formula & system & functional & remark & result \\
\hline
hydroxylated m-HfO$_{2}$($\bar{1}$11) with 2.3 terminal and 2.3 bridging OH per nm² & reaction O-H* + NbF5 → O-NbF4* + HF (first ligand exchange), 1.31 nm² cell & r2SCAN+rVV10 & - & TS bond length of the new H-F bond 1.05 angstrom; TS bond length of the new Nb-O bond 1.97 angstrom; saddle-point distance R(O···H) of the bond broken in the reaction 1.35 angstrom; saddle-point distance R(Nb···F) of the bond broken in the reaction 2.24 angstrom; imaginary wavenumber of the transition state (lower limit) 268 cm⁻¹ \\
low-cristobalite SiO$_{2}$(101) carrying 4.9 single (Q³) SiOH groups per 100 Å² & reaction O-Al(acac)2* + H2O + H2O → O-Al(OH)(acac)* + Hacac + H2O (co-reactant's ligand exchange; following O-H* + Al(acac)3 → O-Al(acac)2* + Hacac; the grafted Al is bonded to one O of the surface), 1.63 nm² cell & rev-vdW-DF2//r2SCAN+rVV10 & not checked against measurements & E$_{ads}$ of both molecules co-adsorbed before reaction, negative when bound -0.88 eV; reaction energy from separated reactants to separated products 0.91 eV; reaction energy at the best site found, after byproduct desorption and relative to the separated reactants 0.58 eV; pre-desorption reaction energy E$_{rxn}$ (vs. separated reactants) -0.23 eV; E$_{des}$ (both gaseous products) 1.15 eV \\